First-principles data

formula, symmetry, case, experimental value, theory, result
Rb4Ge3Si, "P-43n, no. 218", -, -, r²SCAN, crystallographic density D_x 3.39 g/cm³; energy relative to competing phases 0 meV per atom; cohesion energy 2.65 eV atom⁻¹
GeN, "P6_3/mmc, no. 194", NSP calculation, -, r²SCAN, crystallographic density D_x 5.31 g/cm³; cohesion energy 4.26 eV atom⁻¹
Mg2Zn2SiN4, "Pbca, no. 61", -, -, r²SCAN, crystallographic density D_x 4.23 g/cm³; energy relative to competing phases 62 meV per atom; cohesion energy 4.10 eV atom⁻¹
ZrRuS4, Pnma, no spin, -, r2SCAN+rVV10, crystallographic density D_x 4.75 g/cm³; cohesion energy 5.22 eV atom⁻¹
Hf2VAu, "Imm2, no. 44", -, -, r²SCAN, crystallographic density D_x 13.25 g/cm³; energy relative to competing phases 94 meV per atom; cohesion energy 5.46 eV atom⁻¹; density of states at the Fermi level 0.79 per eV per atom
β-tricopper antimonide, -, NSP calculation, -, r2SCAN+rVV10, crystallographic density D_x 8.97 g/cm³; cohesion energy 3.59 eV atom⁻¹; density of states at the Fermi level 0.254 per eV per atom
Ga2RuO6, "Pbcn, no. 60", -, -, r²SCAN, crystallographic density D_x 6.06 g/cm³; energy relative to competing phases 87 meV per atom; cohesion energy 4.70 eV atom⁻¹
PO, P-1, -, -, r2SCAN+rVV10, crystallographic density D_x 2.57 g/cm³; energy relative to competing phases 40 meV per atom; cohesion energy 4.67 eV atom⁻¹
PbBi2MgO8, "P-1, no. 2", -, -, r²SCAN, crystallographic density D_x 8.14 g/cm³; cohesion energy 3.91 eV atom⁻¹
Y2PtO5, "C2/m, no. 12", -, -, r²SCAN, crystallographic density D_x 7.00 g/cm³; energy relative to competing phases 49 meV per atom; cohesion energy 6.22 eV atom⁻¹
Zn3ZrS5, "Pmma, no. 51", -, -, r²SCAN, crystallographic density D_x 4.05 g/cm³; energy relative to competing phases 65 meV per atom; cohesion energy 3.95 eV atom⁻¹
La2ZnRhSe6, P21/c, -, -, r2SCAN+rVV10, crystallographic density D_x 6.70 g/cm³; energy relative to competing phases 62 meV per atom; cohesion energy 4.66 eV atom⁻¹
Y2ZnGeO6, "P-1, no. 2", -, -, r²SCAN, crystallographic density D_x 5.56 g/cm³; energy relative to competing phases 18 meV per atom; cohesion energy 5.91 eV atom⁻¹
Ga3Al10O17, "Cmcm, no. 63", -, -, r²SCAN, crystallographic density D_x 3.96 g/cm³; energy relative to competing phases 108 meV per atom; cohesion energy 5.97 eV atom⁻¹; density of states at the Fermi level 0.02 per eV per atom
Hf3ZnC2, "P6_3/mmc, no. 194", -, -, r²SCAN, crystallographic density D_x 11.47 g/cm³; energy relative to competing phases 52 meV per atom; cohesion energy 6.76 eV atom⁻¹; density of states at the Fermi level 0.27 per eV per atom
CaFe2(CO3)4, "P-1, no. 2", -, -, r²SCAN, crystallographic density D_x 3.08 g/cm³; energy relative to competing phases 20 meV per atom; cohesion energy 5.71 eV atom⁻¹
CuMoTe2S6, "P2, no. 3", -, -, r2SCAN+rVV10, crystallographic density D_x 3.74 g/cm³; energy relative to competing phases 179 meV per atom; cohesion energy 3.54 eV atom⁻¹; density of states at the Fermi level 0.40 per eV per atom
Nb10V14GaSn7H2, "Cmmm, no. 65", -, -, r²SCAN, crystallographic density D_x 7.71 g/cm³; energy relative to competing phases 51 meV per atom; cohesion energy 4.88 eV atom⁻¹; density of states at the Fermi level 0.56 per eV per atom
Mn2Ni2SiSb, "I-42d, no. 122", -, -, r²SCAN, crystallographic density D_x 6.82 g/cm³; cohesion energy 4.15 eV atom⁻¹; density of states at the Fermi level 0.382 per eV per atom
AuInGa2O6, "P-1, no. 2", -, -, r²SCAN, crystallographic density D_x 8.10 g/cm³; energy relative to competing phases 14 meV per atom; cohesion energy 4.39 eV atom⁻¹
Mn6GaSiC2, Fm-3m, -, -, r²SCAN, crystallographic density D_x 6.15 g/cm³; energy relative to competing phases 76 meV per atom; cohesion energy 4.33 eV atom⁻¹; density of states at the Fermi level 0.29 per eV per atom
TcAl2, "I4/mmm, no. 139", -, -, r²SCAN, crystallographic density D_x 5.87 g/cm³; energy relative to competing phases 68 meV per atom; cohesion energy 4.93 eV atom⁻¹; density of states at the Fermi level 0.66 per eV per atom
LuFe4Si2, "Cmmm, no. 65", -, -, r²SCAN, crystallographic density D_x 7.57 g/cm³; cohesion energy 4.91 eV atom⁻¹; density of states at the Fermi level 0.809 per eV per atom
ZrNb2O5, "P-1, no. 2", NSP calculation, -, r²SCAN, crystallographic density D_x 5.86 g/cm³; cohesion energy 7.03 eV atom⁻¹; density of states at the Fermi level 0.177 per eV per atom
Mn3SiB, "Pm-3m, no. 221", -, -, r²SCAN, crystallographic density D_x 5.26 g/cm³; energy relative to competing phases 362 meV per atom; cohesion energy 4.14 eV atom⁻¹; density of states at the Fermi level 0.48 per eV per atom
LiTh3SbO5, P4/nmm, -, -, r²SCAN, crystallographic density D_x 8.97 g/cm³; energy relative to competing phases 10 meV per atom; cohesion energy 6.99 eV atom⁻¹
MnFe2IrO6, "R3, no. 146", -, -, r2SCAN+U, crystallographic density D_x 7.17 g/cm³; energy relative to competing phases 81 meV per atom; density of states at the Fermi level 0.20 per eV per atom
TiRu3B2, "P3m1, no. 156", -, -, r²SCAN, crystallographic density D_x 9.22 g/cm³; energy relative to competing phases 102 meV per atom; cohesion energy 6.45 eV atom⁻¹; density of states at the Fermi level 0.52 per eV per atom
Ga2SiO3, "P2_1, no. 4", -, -, r²SCAN, crystallographic density D_x 4.11 g/cm³; energy relative to competing phases 69 meV per atom; cohesion energy 5.18 eV atom⁻¹; density of states at the Fermi level 0.04 per eV per atom
manganese aluminum, "I4_1/amd, no. 141", -, "MnAl (τ (L1_0), P4/mmm): density 5.2 g/cm³", r²SCAN, crystallographic density D_x 4.88 g/cm³; cohesion energy 3.70 eV atom⁻¹; density of states at the Fermi level 0.361 per eV per atom
HfV2, "I4_1/amd, no. 141", NSP calculation, "HfV2 (Laves C15, Fd-3m): density 9.3 g/cm³", r²SCAN, crystallographic density D_x 9.59 g/cm³; cohesion energy 5.17 eV atom⁻¹; density of states at the Fermi level 2.233 per eV per atom
Fe2Ga3Al5, "P4/nmm, no. 129", -, -, r²SCAN, crystallographic density D_x 5.16 g/cm³; energy relative to competing phases 87 meV per atom; cohesion energy 3.66 eV atom⁻¹; density of states at the Fermi level 0.21 per eV per atom